With r²SCAN, we obtain for Ti2Pt2SnSi in R3m a hole effective mass (harmonic mean over directions) of 0.723 m_0.